DFT results

According to r²SCAN+D3(BJ), HfTi₂Se₆ (space group C2/m) has a theoretical Eg of 0.00 eV.
At the DFT-HSE06 level, La₂As₄O₈BrCl (space group I4/mmm) (keeping the La₂Sb₄O₈BrCl lattice) shows a theoretical Eg of 0.90 eV.
According to DFT-r2SCAN, vanadium tetrafluoride (space group P2₁/c) (antiferromagnetic order between adjacent (001) planes) has a theoretical Eg of 1.44 eV.
At the HSE06+D3(BJ) level, SbAs₅S₃Se₆ (space group Cm) (uniaxially strained by -1.5% along [100]) shows a theoretical Eg of 0.86 eV.
At the DFT-HSE06 level, Pb2Cd3SeTe4 (space group I4mm) (at 6 GPa) shows a theoretical Eg of 0.00 eV.
At the DD-RSH-CAM level, ilmenite-type cadmium metastannate (uniaxially strained by +2% along [112̄0]) shows a theoretical Eg of 3.96 eV. In the lab, unstrained CdSnO3 (ilmenite, R-3) shows a band gap of 3.07 eV.
According to DFT-PBEsol, LaCuSb₂O₇Cl (space group P4/mmm) (at p = 12 GPa) has a theoretical Eg of 0.00 eV.
At the DFT-HSE06 level, TaPtS3Se (space group P3m1) shows a theoretical Eg of 0.00 eV.
At the HISS level, Ag2Li2MoO4 (space group C2/m) shows a theoretical Eg of 0.00 eV.
At the MS1 level, SrCu₂O₃ (space group Pmmn) (uniaxially strained by -3% along [001]) shows a theoretical Eg of 0.00 eV.
According to DFT-r2SCAN, carbon tetrabromide (space group I4̄2m) has a theoretical Eg of 3.12 eV.
At the mBJ level, BaGa₂B₂O₇ (space group Cmcm) (ε_biax = -4.5% in the (001) plane) shows a theoretical Eg of 6.51 eV.